Q: What does GW (G0W0 from PBE) give for HfZrSe$_4$ in P2$_1$/m ([100] axis strained uniaxially by -3%)?
A: The calculated band gap is 1.36 eV.

Task: estimate the PBE result for Ir$_3$O$_8$ in Cmmm.
Answer: volume 11.5 Å³/atom